{"formula": "Cs2AgGaF6", "sg": "Fm-3m, #225", "case": "(110)-oriented surface, slab thickness = 9.5 Å", "xc": "PBE", "CBM depth below vacuum [eV]": 3.76}
{"formula": "CuSbPCl", "sg": "P3m1", "case": "sheet, 2 layers", "xc": "LDA", "remark": "doubtful", "workfunction [eV]": 6.29}
{"formula": "In2AlN3", "sg": "Cmc2_1, #36", "case": "(100)-oriented surface, slab thickness = 15.4 Å", "xc": "LDA", "ionization energy [eV]": 5.40}
{"formula": "TiMoN", "sg": "I4_1md, #109", "xc": "PBEsol", "volume [Å³/atom]": 11.8}
{"formula": "C14 HfAl2", "sg": "P6_3/mmc, #194", "case": "neutral hafnium-on-aluminum antisite (HfAl) (site 1 of 2), 36-atom supercell", "xc": "r2SCAN", "average DOS within approximately ±0.4 eV of the Fermi level [states/eV per atom]": 0.437}
{"formula": "W2Mo2S3Se5", "sg": "P3m1, #156", "case": "neutral molybdenum-on-tungsten antisite (MoW) (site 1 of 2), 36-site supercell, all Δμ = 0 relative to the elemental phases", "xc": "PET-OMat-S (machine-learned potential)", "remark": "doubtful: it includes the strain energy of another functional's geometry", "defect formation enthalpy ΔH_f [eV]": -0.29}
{"formula": "cobalt monoaluminide (CoAl)", "case": "(110) slab, thickness: approx. 8 Å", "xc": "PBEsol", "workfunction [eV]": 4.97}
{"formula": "La2Al2I", "sg": "P6_3/mmc, #194", "case": "(11-20)-oriented surface, slab thickness = 8.7 Å", "xc": "PET-OMAD-S (machine-learned potential)", "surface energy γ [J m⁻²]": 0.76}
{"formula": "diarsenic tritelluride (As2Te3)", "case": "sulfur-on-arsenic substitution (SAs) (6-fold site) in a sheet, 1/12 substitution", "xc": "PBEsol", "remark": "doubtful", "net spin magnetic moment per cell [μB]": 0.472, "largest local spin magnetic moment μ_spin [μB]": 0.076}
{"formula": "beta-PdCu", "case": "(110)-oriented surface, slab thickness = 10.7 Å", "xc": "PBE", "surface energy γ [J m⁻²]": 1.38}
{"formula": "Ge2N2O", "sg": "Cmc2_1, #36", "case": "(010)-oriented surface, slab thickness = 11.6 Å", "xc": "PBE", "CBM depth below vacuum [eV]": 4.70}
{"formula": "tetragonal lanthanum carbide", "xc": "PBEsol", "average DOS within approximately ±0.4 eV of the Fermi level [states/eV per atom]": 0.328}